Within optB86b-vdW on r²SCAN geometries, a substitutional copper impurity at the boron site in TiB$_2$ (P6/mmm) (Δμ$_i$ ≤ 0 and vacancy E$_f$ ≥ 0 as the only bounds on the rich limits, no limits from other compounds) (remark: not checked against measurements; may not be converged with the cell's size) is found to have a heat of solution of bulk copper at the Ti-rich limit of 1.97 eV and a heat of solution of bulk copper at the B-rich limit of 3.61 eV.
Within rev-vdW-DF2, free-standing 2H-MoS2 monolayer with Au at the Mo site is found to have a stable charge state at midgap Fermi level of 0.00 e.
The point defect Te_{O} in monoclinic Ga2O3 (oxygen site having 4 gallium neighbours, mean distance 2.01 Å, excess of spin-up over spin-down worth 0 μB at charge +6 and 1 μB at charge +5, charge +5 relaxed to a metastable form) was studied in HISS (remark: it has rearranged away from the named sites; the same atoms are lower as another defect; one charge is never the lowest (negative U); an unsure charge correction; from an extrapolated curve; such values missed their lab check), where its ΔE_rel at q = +5, initial geometry q = +6 equals 1.95 eV.
An O atom (bonded to 2 In and 2 Zn; 3.06 Å from the defect) at an O vacancy (charge 0; the missing O was bonded to 2 In and 2 Zn; nearest metals In at 1.7 Å, Zn at 2.2 Å, In at 2.4 Å, Zn at 2.6 Å and Zn at 3.3 Å) in amorphous In-Zn oxide (In:Zn = 2:1) was studied in r²SCAN (remark: such values missed their lab check; a learned potential made the glass), where its ¹⁷O NMR quadrupolar coupling parameter C_Q equals 2.44 MHz and its asymmetry ηQ of the quadrupole coupling tensor equals 0.34.
a 6-atom Ni cluster on bare β-Si3N4(0001) (lowest heaped or upright form) was studied in r²SCAN+rVV10 (remark: the surface is metastable, as it has a lower form), where its minimum intra-cluster Ni-Ni bond length equals 2.28 Å, its nearest-neighbour distance to surface N equals 1.87 Å, its cluster net charge from Bader analysis equals 1.78 e, its cluster net spin magnetic moment from Hirshfeld analysis equals 5.6 μB and its cluster–substrate binding energy excluding the relaxation of the detached cluster (positive = bound) equals 17.35 eV.
The C_{N}–V_{N} complex in wurtzite AlN (P6_3mc, #186) (most stable configuration of each charge state) was studied in DD-r²SCAN (remark: not checked against measurements), where its ΔV_rel (q = +2, EF = EV) equals 11.5 Å^3, its relaxation volume ΔV_rel of the +2 charge state, Fermi energy at the conduction band edge equals 25.5 Å^3, its slope of defect formation energy vs. (001) biaxial tensile strain, charge state +2, Fermi level at VBM equals -114 meV/%, its minimum ∂E_form/∂ε over orientations, uniaxial tension along [100] with lateral relaxation, charge state +2, Fermi level at Ev equals -45 meV/% and its maximum strain derivative of the defect formation energy over orientations, uniaxial tension along [100], charge state +2, Fermi level at the VBM equals -31 meV/%.
Within DD-RSH-CAM, Ru on Ti's site in tetragonal PbTiO3 (P4mm) (remark: less sure for a partly filled d or f shell) is found to have a transition level ε(0/1+) measured from the VBM of 1.24 eV, a donor ionization energy (0/1+) of 2.64 eV, an acceptor ionization energy (1-/0) of 2.20 eV, a transition level ε(1-/0) measured down from the CBM of 1.68 eV, a transition level ε(2-/1-) measured from the VBM of 2.52 eV and a transition level ε(2-/1-) measured down from the CBM of 1.36 eV.
the gas-phase reaction PbMe2 → PbMe + Me was studied in CCSD(T)//PBE0-D3(BJ) (remark: spin-orbit coupling is treated only roughly), where its enthalpy of bond dissociation at 298 K equals 179.1 kJ/mol.